- bare Mo(110), surface Mo atom (bonded to 10 Mo, and to C and S of the adsorbate; 0.1 Å above the adsorbate-free surface's top heavy atom) beside reacted COS (split into CO (on Mo) and S (on Mo)), coverage 0.89 per nm²: r2SCAN on r2SCAN+rVV10 geometries (remark: other products may be lower) Bader charge of Mo (ground state) 0.29 e, Bader charge of Mo (with the core hole, counting its charge) -0.14 e
- single Mo atom on freestanding 1H-MoSe2 monolayer with one Se vacancy in the top Se layer, initial adsorption site, atom arriving from below: r2SCAN+rVV10 Bader charge of Mo 0.74 e, Hirshfeld moment of Mo 4.07 μB, net spin moment 6 μB, shortest Mo-Se distance 2.57 Å, shortest Mo-Mo distance 3.20 Å
- one Mo atom on free-standing monolayer h-BN with a 21.8° tilt boundary of pentagons and heptagons, with N-N bonds, where it lands from below: r2SCAN+rVV10 Bader charge of Mo 0.09 e, Hirshfeld moment of Mo 5.66 μB, net spin moment 6 μB, shortest Mo-B distance 2.90 Å
- bare Co(0001), Mo atom (in Cl4Mo; bonded to 4 Cl, and to 5 Co of the surface) of reacted MoCl5 (split into Cl4Mo (on Co) and Cl (on Co)), coverage 1.19 per nm²: r2SCAN on r2SCAN+rVV10 geometries (remark: other products may be lower) Bader charge of Mo (ground state) 1.25 e, Bader charge of Mo (with the core hole, counting its charge) 0.91 e, local spin moment of Mo (ground state) 1.18 μB, local spin moment of Mo (with the core hole) 1.75 μB, adsorbate's gain of Bader electrons with the core hole (which overstates the charge transfer) 1.17
- single Mo atom on S-deficient freestanding monolayer 1T-PtS2, one S atom removed from the top surface, adsorbed from above: r2SCAN+rVV10 Bader charge of Mo 1.06 e, Hirshfeld moment of Mo 2.01 μB, net spin moment 2 μB, shortest Mo-Pt distance 2.46 Å
- hydroxylated hexagonal La2O3(0001) surface at a coverage of 10.0 OH nm⁻², Mo atom (in ClMoO2; bonded to 2 O and Cl, and to 2 O of the surface) of the adsorbed product of the step O-H* + MoO2Cl2 → O-MoO2Cl* + HCl, areal coverage of 0.83 per square nanometer: r2SCAN on r2SCAN+rVV10 geometries (remark: one of several forms of this termination; the surface is metastable, as it has a lower form; the product may have lower forms; a little less sure, as it converged slowly) Bader charge of Mo (with the core hole, counting its charge) 2.28 e, adsorbate's gain of Bader electrons with the core hole (which overstates the charge transfer) 0.59
- Ti2CN (I41/amd), Mo migration by the vacancy mechanism, an ordered alloy, on Ti's site, paired with a vacancy of Ti: DFT-r2SCAN Bader charge of Mo (at the transition state) 1.59 e, magnetic moment of Mo (at the transition state) 0.0 μB, relaxation volume (at the transition state) 5.0 Å³, shortest Mo-C distance (at the transition state) 2.03 Å, shortest Mo-N distance (at the transition state) 2.14 Å
- 2H-molybdenum disulphide (P6_3/mmc), P_S defect, 2H polytype, at the measured lattice, charge -1, atom: Mo with 5 S at 2.39 to 2.41 Å and 1 P at 2.44 Å, 2.4 Å from the defect: DFT-r2SCAN Bader charge of Mo (ground state) 1.15 e, change in the Bader charge of Mo (from the perfect crystal) -0.09 e